Computed values

crystal	symmetry	functional	remark	result
monoclinic VPO5 (vanadyl phosphate)	#15	PBEsol	doubtful	orientationally averaged effective hole mass (harmonic average) 2.637 m_e
rhombohedral Al3AsS3	#160	PET-OMat-S (machine-learned potential)	-	lowest Γ-point phonon frequency excluding acoustic modes (imaginary reported as negative) 72.41 cm⁻¹